Q: What does PET-OMat-S (machine-learned potential) give for Pd3Se2 (R32)?
A: The V/N is 19.4 Å³/atom.